Calculated properties

Crystal	Symmetry	Functional	Energy of formation [eV/atom]
RbAl2I7	Fdd2	DFT-PBE	-0.9